Computed values

- Si(100)-(2×1), with one F on each dimer atom, etch step (*Si)2(*SiF)Si• + CH2F2(g) → (*Si)2(*SiF)SiF + CH2F(g) (the dangling bond taking F from CH2F2), 1.18 nm² cell: transition-state theory on HSE06-D3(BJ)//r2SCAN+rVV10 (remark: this method missed its lab check on barriers; its electronic state is in doubt; semilocal DFT tends to lower or remove radicals' barriers) log10 of the reaction rate per free site in s⁻¹ from the gas phase at 1 Torr and 25 °C -9.8, log10 of the reaction rate per free site in s⁻¹ from the gas phase at 1 Torr and 250 °C -4.4, log10 of the reaction rate per free site in s⁻¹ from the gas phase at 1 Torr and 600 °C -1.3, log10 of the forward rate constant (s⁻¹) at 25 °C, starting from the adsorbed reactant -4.3, log10 of the forward rate constant (s⁻¹) at 250 °C, starting from the adsorbed reactant 3.2, log10 of the forward rate constant (s⁻¹) at 600 °C, starting from the adsorbed reactant 7.2